{"compound": "tetragonal CaSnCuO3", "space_group": "P4mm", "method": "DFT-LDA", "atomic volume [Å^3/atom]": 14.2}